r²SCAN predicts that BaY2O4 (space group Pnma) has an electronic part of the relative permittivity at the r²SCAN level of 4.01.
r²SCAN gives AlZr3Ti5WO20 (space group P1) an electronic part of the relative permittivity at the r²SCAN level of 5.74.
r²SCAN gives chalcopyrite ZnSnN2 (space group I-42d) an electronic part of the relative permittivity at the r²SCAN level of 8.26.
r²SCAN predicts that HgCd2Se2S (space group Cmc2_1) has an electronic part of the relative permittivity at the r²SCAN level of 7.28.
r²SCAN gives Cu3Sc2AlO6 (space group P63/mcm) an electronic part of the relative permittivity at the r²SCAN level of 5.51.
r²SCAN predicts that KY2InSe4 (space group P2/m) has an electronic part of the relative permittivity at the r²SCAN level of 6.75.
r²SCAN gives W2Sb2O11 (space group R32) an electronic part of the relative permittivity at the r²SCAN level of 3.50.
r²SCAN gives Rb2Y3BO4N2 (space group P6_3/mmc) an electronic part of the relative permittivity at the r²SCAN level of 3.67.
r²SCAN predicts that SiO2 (space group P2_12_12_1) has an electronic part of the relative permittivity at the r²SCAN level of 2.14. Experiment gives SiO2 (amorphous) an electronic permittivity of 2.25.
r²SCAN gives CdIn2Se4 (space group P-42m) an electronic part of the relative permittivity at the r²SCAN level of 6.69.
r²SCAN gives Rb2Ti6O13 (space group C2/m) an electronic part of the relative permittivity at the r²SCAN level of 4.83.
r²SCAN gives Rb12Zn17GeS24 (space group C2) an electronic part of the relative permittivity at the r²SCAN level of 4.27.
r²SCAN gives AgScInO3(OH) (space group P2_1/m) an electronic part of the relative permittivity at the r²SCAN level of 4.40.
r²SCAN gives Ba2AgNb3O10 (space group I-4m2) an electronic part of the relative permittivity at the r²SCAN level of 4.73.
r²SCAN gives GaAlO3 (space group R3c) an electronic part of the relative permittivity at the r²SCAN level of 3.52.
r²SCAN predicts that Zn2As2O7 (space group P2_1/c) has an electronic part of the relative permittivity at the r²SCAN level of 3.60.
r²SCAN gives Mg2SnSiAs4 (space group I-4) an electronic part of the relative permittivity at the r²SCAN level of 9.17.
r²SCAN predicts that K2BiInS4 (space group P2/c) has an electronic part of the relative permittivity at the r²SCAN level of 5.96.
r²SCAN predicts that SbO(PO4) (space group P4/n) has an electronic part of the relative permittivity at the r²SCAN level of 3.40.
r²SCAN gives CdBeTe2 (space group Pna21) an electronic part of the relative permittivity at the r²SCAN level of 7.27.
r²SCAN gives Ca3B2N4 (space group Pm-3m) an electronic part of the relative permittivity at the r²SCAN level of 4.05.
r²SCAN gives Li6SrMg4Si2Te2Se2 (space group R-3m) an electronic part of the relative permittivity at the r²SCAN level of 6.86.
r²SCAN predicts that K3TlTiO2F4 (space group Cm) has an electronic part of the relative permittivity at the r²SCAN level of 3.06.
r²SCAN gives Cu2HfI6 (space group P-1) an electronic part of the relative permittivity at the r²SCAN level of 5.45.
r²SCAN predicts that Na6HgTe3 (space group I4/mmm) has an electronic part of the relative permittivity at the r²SCAN level of 5.51.
r²SCAN predicts that AgMgGaSe3 (space group Cm) has an electronic part of the relative permittivity at the r²SCAN level of 6.31.
r²SCAN gives CaMgTe2 (space group Fd-3m) an electronic part of the relative permittivity at the r²SCAN level of 6.61.
r²SCAN gives Cd2Zn2PSeSBr (space group P222_1) an electronic part of the relative permittivity at the r²SCAN level of 6.03.
r²SCAN predicts that BaLa2AlO4N (space group I4/mcm) has an electronic part of the relative permittivity at the r²SCAN level of 4.94.
r²SCAN gives KAgCO3 (space group Ibca) an electronic part of the relative permittivity at the r²SCAN level of 3.27.
r²SCAN gives W12Po2Se11S11 (space group P3) an electronic part of the relative permittivity at the r²SCAN level of 11.72.
r²SCAN predicts that BaSn2TeSe2 (space group P-3m1) has an electronic part of the relative permittivity at the r²SCAN level of 13.17.